DFT (LDA) predicts that the (11-20) surface of Sc2InS (space group R-3m) (5.3 Å film) has a D(E) averaged from about 0.2 eV below to about 0.2 eV above EF of 0.892 states/eV per atom. DFT (PBEsol) predicts that tetragonal CdSn4Te5 (space group #139) has a D(E) averaged from about 0.2 eV below to about 0.2 eV above EF of 0.146 states/eV per atom, a Hill-averaged shear modulus GH of 26.02 GPa, a polycrystalline Young's modulus (Hill) of 66.17 GPa, an elastic stiffness coefficient c11 of 80.76 GPa, an elastic stiffness coefficient c12 of 48.55 GPa and an elastic stiffness coefficient c13 of 12.49 GPa. DFT (r2SCAN) predicts that monoclinic Sn4Se3S2 (space group #8) has a formation energy of -0.38 eV per atom. DFT (LDA) predicts that the (010) surface plane of monoclinic Pb5SnS6 (space group #12) (film thickness 12.5 Å) has a calculated minimum direct band gap of 0.856 eV. HSE12s gives the In_Al defect (site 1 of 3) in orthorhombic MnAl6 (site fraction 1/24) a D(E) averaged from about 0.4 eV below to about 0.4 eV above EF of 0.232 states/eV per atom. OFR2 gives the Ge_Ti defect in D019 Ti3In (site fraction 1/18) (remark: doubtful: it includes the strain energy of another functional's geometry) an energy of substitution of -0.24 eV. GW (G0W0 from r²SCAN) predicts that the (010) surface plane of orthorhombic GaAl2B2N5 (space group #44) (film thickness 14.3 Å) has a calculated energy gap of 3.53 eV. DFT (LDA) gives the Ag_Pt defect (site 2 of 2) in monoclinic La3IrPt2 (space group #12) (site fraction 1/12) (remark: doubtful: it includes the strain energy of another functional's geometry) an energy of substitution of 2.03 eV.